DFT results

| Formula | Case | Functional | Remark | Energy required to desorb both gaseous products [eV] |
|---|---|---|---|---|
| low-cristobalite SiO<sub>2</sub>(101) with 4.9 NH<sub>2</sub> per square nanometre | etch step (*O)SiF3 + HF(g) + HF(g) → *OH + HF(g) + SiF4(g) (HF breaking the last Si-O back bond, with a second HF as the proton's relay; once the site has reacted with 2 HF), A<sub>cell</sub> = 1.63 nm² | r2SCAN+rVV10 | not checked against measurements; a better way to the gas may need less; the surface is metastable, as it has a lower form | 1.17 |